Calculated properties

RuRhAlSi (space group F-43m), (110) surface, 8.3 Å film by HSE => work function Φ 4.86 eV
NiRuW₂, thin (100)-oriented layer, t_film ≈ 8 Å, surface ∥ parent {110}_tet, Ir replacing the outermost Ni by GGA-PBEsol => work function Φ 4.94 eV
CaScAu4, (110) film, about 10 Å thick by TM => work function Φ 3.68 eV
RhFe₂Zr₃, thin (110)-oriented layer, t_film ≈ 9 Å, surface ∥ parent {110}_cubic, outermost Fe → Ni by HSE (remark: doubtful) => work function Φ 3.82 eV
B2 TlLa, (110) surface plane, 8.3 Å thick layer by LDA => work function Φ 3.54 eV
Y2PdAs2 (space group P63mc), (10-10) surface, 14.7 Å film by r²SCAN => work function Φ 3.58 eV
RuW₅Ta₆ (space group Immm), (001) surface plane, 6.8 Å thick layer by HSE => work function Φ 4.94 eV
Co2PtNi3Al6, (100) film, about 12 Å thick ({102} on the underlying tetragonal axes), with Ir for the outermost Co by r²SCAN (remark: doubtful) => work function Φ 4.85 eV
NiCo₃Fe₃ (space group I4mm), (110) surface plane, 6.9 Å thick layer by r2SCAN+rVV10 => work function Φ 4.52 eV
MgYAl4, (100) film, about 9 Å thick ({11-20} on the underlying hexagonal axes) by HSEsol => work function Φ 4.13 eV
Pd5SnSe2, neutral Se-on-Sn antisite in a sheet, 32-atom cell by r2SCAN+D3(BJ) => work function Φ 4.92 eV
AgAuSc (space group I4mm), (110) surface plane, 9.9 Å thick layer by GGA-PBEsol => work function Φ 4.18 eV
La2Cu6P3 (space group P-62m), (10-10) surface, 12.4 Å film by r²SCAN => work function Φ 2.68 eV
RhBa₃ (space group Cmcm), (100) surface plane, 10.6 Å thick layer by HSE => work function Φ 2.32 eV
Zn₂WTi₅ (space group I4/mmm), (100) surface plane, 11.3 Å thick layer by r²SCAN => work function Φ 4.34 eV
Pt₂SnTaSe₈ (space group Pm), nanosheet, 1 monolayer by rVV10 => work function Φ 5.25 eV